Simulation summary

compound, symmetry, theory, calculated bandgap [eV]
Lu2PbO4, Cmcm, HSE06, 3.56
BiCaO2Cl, P2_1/m, HSE06, 4.60
Cs2HgSn, P63/mmc, HSE06, 0.00
antifluorite potassium selenide, -, PBE, 2.09
TaYRa2O6, Fm-3m, r2SCANh, 4.91
chalcopyrite lithium aluminum telluride, -, HSE06, 3.13
LiSeO3F, P1, HSE06, 6.02
Co2ZnS4, C2/m, HSE06, 1.29